DFT results

With rev-vdW-DF2, we obtain for the band of the antisymmetric N-H stretch of weakly hydrogen-bonded NH2 bonded to Si (2 modes per cell) at the reacting site after the step N-H* + Mo(NtBu)2(NMe2)2 → N-Mo(NtBu)2(NMe2)* + HNMe2 on β-Si$_3$N$_4$(0001) functionalized with NH$_2$ at 6.0/nm² and NH at 6.0/nm² (cell area 1.5 nm²) (remark: such values missed their lab check in r2SCAN+rVV10; the product may have lower forms) an intensity-weighted mean harmonic frequency of 3492 cm-1. With RPBE//rev-vdW-DF2, we obtain for F loss from MoF$_6$* to give MoF$_5$* and F* on the Si-terminated (112) facet of tetragonal-phase MoSi$_2$ already carrying 4.8 I adatoms per nm² (surface cell area 1.24 nm²) (remark: the surface itself rearranges; the layer rearranges into a higher form than its reference, and a lower one may exist; a ligand has nearly left the adsorbed molecule; the reactant is unbound in this method, so this means little) an activation barrier relative to the adsorbed reactant of 0.03 eV. With ωB97M-V//ωB97X-D3(BJ), we obtain for the gas-phase dissociative ionization e⁻ + Ti(GeH3)(NMe2)3 → Ti(NMe2)3 + GeH3⁺ + 2 e⁻ (remark: not checked against measurements) an E$_{th}$ (thermochemical, 0 K) of 10.26 eV. Calculations on a surface O atom (bonded to 2 Ga, and to Ga of the adsorbate; 1.7 Å below the adsorbate-free surface's top heavy atom) beside the adsorbed product of the step O-GaEt2* + O3 → O-GaEt(CH2CH2-OOOH)* (earlier: GaEt3 binds at O-H and loses Et as C2H6) on hydroxylated β-Ga2O3(010), with 5.8 terminal OH and 5.8 bridging OH per nm² (coverage 0.73 per nm²) with HSE06 ΔSCF on r²SCAN+rVV10 geometries (remark: its lab check passed, but had no case like this; the product may have lower forms) yield an O 1s core ionization energy (relative to the vacuum level of the surface with no adsorbate, calibrated using one experimental peak) of 535.88 eV and a XPS chemical shift of O 1s from the substrate component of 0.12 eV. Calculations on SiH$_3$ on Cl/Rh(211) at an Cl precoverage of 5.6 atoms/nm² (surface cell area 1.07 nm²) with rev-vdW-DF2 (remark: this method missed its lab check on clean surfaces; an adsorbed state may be short-lived) yield a formation energy with SiH$_4$(g) and H$_2$(g) as reference states of -2.09 eV. With r²SCAN, we obtain for substitutional Al on the Mg site neighboring substitutional Na on the Mg site (Al$_{\mathrm{Mg}}$–Na$_{\mathrm{Mg}}$) in MgO (charge 0, atom: Al with 6 O at 1.94 to 2.01 Å, part of the defect) a ground-state partial charge on aluminum from Bader analysis of 2.51 e. With optB88-vdW//rev-vdW-DF2, we obtain for the reaction SiCl4* → SiCl3* + Cl* on Si-terminated IrSi(011) (axes b < a < c) precovered with 5.1 F per nm² (1.57 nm² cell) (remark: the same calculation in rev-vdW-DF2 missed its lab check on clean surfaces' barriers; the barrier may be too high, as the path starts above the reactants' lowest state; the surface itself rearranges; the layer rearranges into a higher form than its reference, and a lower one may exist) an activation barrier relative to the adsorbed reactant of 1.95 eV, an apparent activation barrier, referenced to the gas-phase reactant of 1.32 eV and a transition-state destabilization relative to the clean surface, both energies referenced to the gas (positive = less stable) of 0.98 eV. With rev-vdW-DF2, we obtain for HCOOH* → HCOO* + H* on Ir(211) already carrying 1.8 × 10¹⁴ CH$_2$CHCH$_2$/cm² (surface cell area 1.09 nm²) (remark: not checked against measurements) an energy of reaction with all species adsorbed separately of -1.14 eV. With LAK on r²SCAN geometries, we obtain for tetragonal SnO$_2$ (P42/mnm) doped with 5.7×10²⁰ cm⁻³ Se (1.04% of the O sites) (neutral dopant array, unrelaxed cell (undoped r2SCAN lattice), site symmetry m, SOC off) (remark: not checked against measurements; another form is close in energy, and other methods may prefer it) a computed mean energy of the second-lowest impurity band in the gap above the valence band edge of 0.63 eV, a computed second-lowest in-gap impurity band bottom above the VBM of 0.63 eV, a computed maximum energy of the second-lowest defect band in the gap above the VBM of 0.65 eV, an occupation of the second-lowest in-gap impurity band of 100 %, a Se weight of the second-lowest in-gap impurity band of 46 % and a share on Se's neighbours of the second-lowest impurity band in the gap of 5 %. Calculations on an In atom (neighbours O at 2.06, 2.14, 2.16, 2.18 and 2.25 Å; nearest metal Zn at 3.04 Å; 5.19 Å from the defect) at an O vacancy with one H 4.0 Å away (charge 0; as H on metal; the missing O was bonded to 1 Ga and 3 Zn; the metals nearest to the vacant site are Zn at 1.6 Å, Zn at 1.7 Å, Zn at 1.8 Å, Zn at 3.5 Å and Zn at 3.5 Å) in amorphous phase of In-Ga-Zn-O with 1:3:6 cation stoichiometry with LAK on r²SCAN geometries (remark: a learned potential made the glass; this form is never the stable one in HSE06) yield an integrated s spin density within the atom's PAW sphere of 0.001 electrons, a p contribution to the atom's net spin in its projector augmented-wave (PAW) sphere of 0.001 electrons and a d component of the site-projected spin magnetisation (PAW sphere) of 0.001 electrons. Calculations on substitutional In on the Ti site in amorphous TiB$_2$ (site-averaged) with RPBE on r²SCAN geometries (remark: not checked against measurements; a learned potential made the glass) yield a ΔE$_{sub}$, reference: bulk In, bulk Ti of 3.90 eV. With scalar-relativistic PBE0, we obtain for an isolated pair of neutral Ta and Hg atoms (lowest electronic state found, spin-unrestricted) (remark: unlike r2SCAN's) a net number of unpaired spins at a separation of 2.6 Å of 3.